Computed values

* baddeleyite (ZrO₂), Cl_{O}–Sc_{Zr} center, charge -1, spin 1/2, on the O site with 3 Zr at a mean 2.09 Å, about C1 symmetry, nucleus: Cl with 1 Sc at 2.40 Å, 2 Zr at 2.44 to 2.56 Å and 3 O at 2.69 to 2.74 Å, part of the defect, 2.44 Å from the atom with the most spin: DD-PBE0 on HSE06 geometries (remark: the isotropic part lacks core polarization) a_iso(³⁵Cl) -2.07 MHz, axial part b of the chlorine-35 hyperfine interaction (where A∥ = a + 2b) 0.42 MHz